compound & case & functional & remark & change in the electrostatic potential step (vacuum above minus below) [mV] & switchable 2D polarization (half the magnitude of the change in the vertical dipole per area) [pC/m] \\
\hline
an antiparallel bilayer of CdI2-type ZnBr2 on PtSe2 sliding from AbC AcB to AbC BaC stacking & sites lettered from the bottom, anions in capitals, strained to a common lattice & HSE06-D3(BJ) on r²SCAN+rVV10 geometries & not checked against measurements & -64.0 & 0.283 \\
antiparallel bilayer of CdI2-structured PbBr2 translating from AbC AcB to AbC BaC stacking & stacking listed bottom to top, anions in uppercase & HSE06-D3(BJ) on r²SCAN+rVV10 geometries & not checked against measurements & 68.7 & 0.304 \\
bilayer of ZrSSe (Se-Zr-S from the bottom) on GaSe sliding from AbbA BcA to AbbA CaB stacking & stacking listed bottom to top, anions in uppercase, layers strained to a common in-plane lattice constant & HSE06-D3(BJ) on r²SCAN+rVV10 geometries & not checked against measurements & 82.4 & 0.365 \\
antiparallel bilayer of CdI2-type ZnBr2 on HfSe2 sliding from AbC AcB to AbC BaC stacking & stacking listed bottom to top, anions in uppercase, layers strained to a common in-plane lattice constant & HSE06-D3(BJ) on r²SCAN+rVV10 geometries & not checked against measurements & -40.5 & 0.179 \\